Simulation summary

According to PBEsol on r2SCAN geometries, rhenium interstitial in amorphous Cu50Ta50 (relaxed from the largest voids, mean over sites) (remark: not checked against measurements; a learned potential made the glass; other atoms move most in some hops) has a solution energy at the saddle point of the lowest-barrier hop, relative to bulk Re of 2.09 eV.
According to RPBE on r2SCAN geometries, bismuth interstitial in amorphous Ni60Nb40 (relaxed from the largest voids, mean over sites) (remark: not checked against measurements; a learned potential made the glass; some hops end in hardly any well) has a solution energy at the saddle point of the lowest-barrier hop, relative to bulk Bi of 3.33 eV.
According to r2SCAN, germanium interstitial in amorphous Ti37Al27C36 (relaxed from the largest voids, mean over sites) (remark: this method missed its lab check; a learned potential made the glass; other atoms move most in some hops; an estimate, as the glass settled further at some sites; single hops understate the barrier to diffusion) has a solution energy at the saddle point of the lowest-barrier hop, relative to bulk Ge of 1.55 eV.
At the RPBE on r2SCAN geometries level, molybdenum interstitial in amorphous TaC (relaxed from the largest voids, mean over sites) (remark: the same calculation in r2SCAN missed its lab check; a learned potential made the glass; a lower path may be missing; an estimate, as the glass settled further at some sites; the glass settled further at some sites; single hops understate the barrier to diffusion) shows a solution energy at the saddle point of the lowest-barrier hop, relative to bulk Mo of 1.54 eV.
According to PBEsol on r2SCAN geometries, gallium interstitial in amorphous TiN (relaxed from the largest voids, mean over sites) (remark: the same calculation in r2SCAN missed its lab check; a learned potential made the glass; a lower path may be missing; other atoms move most in some hops; an estimate, as the glass settled further at some sites; the glass settled further at some sites; single hops understate the barrier to diffusion) has a solution energy at the saddle point of the lowest-barrier hop, relative to bulk Ga of 2.83 eV.
According to r2SCAN, molybdenum interstitial in amorphous W2C (relaxed from the largest voids, mean over sites) (remark: this method missed its lab check; a learned potential made the glass; an estimate, as the glass settled further at some sites; single hops understate the barrier to diffusion) has a solution energy at the saddle point of the lowest-barrier hop, relative to bulk Mo of 3.58 eV.
According to r2SCAN, rhenium interstitial in amorphous Ta36Si14N50 (relaxed from the largest voids, mean over sites) (remark: this method missed its lab check; a learned potential made the glass; the electronic state varies in some hops; the glass settled further at some sites; an estimate, as the glass settled further at some sites; single hops understate the barrier to diffusion) has a solution energy at the saddle point of the lowest-barrier hop, relative to bulk Re of 2.84 eV.
At the RPBE on r2SCAN geometries level, an extra P atom in amorphous Ru80P20 (relaxed from the largest voids, mean over sites) (remark: not checked against measurements; a learned potential made the glass; some hops don't start from their lowest state; other atoms move most in some hops) shows a solution energy at the saddle point of the lowest-barrier hop, relative to bulk P of 0.13 eV.
At the r2SCAN level, an extra La atom in amorphous Ru72B28 (relaxed from the largest voids, mean over sites) (remark: not checked against measurements; a learned potential made the glass; some hops end in hardly any well; other atoms move most in some hops) shows a solution energy at the saddle point of the lowest-barrier hop, relative to bulk La of 3.31 eV.
At the RPBE on r2SCAN geometries level, an extra In atom in amorphous Ru50Zr50 (relaxed from the largest voids, mean over sites) (remark: not checked against measurements; a learned potential made the glass; a lower path may be missing; some hops end in hardly any well) shows a solution energy at the saddle point of the lowest-barrier hop, relative to bulk In of 1.72 eV.
According to PBEsol on r2SCAN geometries, an extra Zr atom in amorphous Ni60Nb40 (relaxed from the largest voids, mean over sites) (remark: not checked against measurements; a learned potential made the glass; other atoms move most in some hops) has a solution energy at the saddle point of the lowest-barrier hop, relative to bulk Zr of 2.40 eV.
According to PBEsol on r2SCAN geometries, tantalum interstitial in amorphous Pd80Si20 (relaxed from the largest voids, mean over sites) (remark: not checked against measurements; a learned potential made the glass; other atoms move most in some hops) has a solution energy at the saddle point of the lowest-barrier hop, relative to bulk Ta of 0.61 eV.
According to r2SCAN, bismuth interstitial in amorphous Ti37Al27C36 (relaxed from the largest voids, mean over sites) (remark: this method missed its lab check; a learned potential made the glass; other atoms move most in some hops; an estimate, as the glass settled further at some sites; single hops understate the barrier to diffusion) has a solution energy at the saddle point of the lowest-barrier hop, relative to bulk Bi of 3.42 eV.